Computed values

* orthorhombic NaLiPdSe2 [Cmc21]: r²SCAN+rVV10 net magnetic moment μ 0.00 μB/atom
* tetragonal Mo7B2 [P-4m2]: r2SCAN meta-GGA net magnetic moment μ 0.00 μB/atom
* tetragonal Ca2Pd2O5 [P42/m]: r2SCAN meta-GGA maximum on-site magnetic moment 0.47 Bohr magnetons, saturation magnetisation μ_0M_s 0.20 T, modulus of the electron spin polarization P(E_F) 99 %, energy of the lowest non-ferromagnetic order relative to the ferromagnetic state 8 meV per magnetic atom
* monoclinic Ru3Te5 [P21/c]: r²SCAN+rVV10 formation energy -0.31 eV/atom
* rhombohedral TiTaC2 [R-3m]: r2SCAN meta-GGA bulk modulus B_0 298 GPa
* rhombohedral SmAgUO5 [R-3m]: r2SCAN meta-GGA (remark: 4f levels left out) theoretical E_g 0.67 eV
* monoclinic WCo5Ir2B2 [C2/m]: r2SCAN meta-GGA (remark: the magnetic order is undecided) net magnetic moment μ 0.75 μB/atom
* tetragonal Ba3ScRhBi4 [P-4m2]: r2SCAN meta-GGA net magnetic moment μ 0.00 μB/atom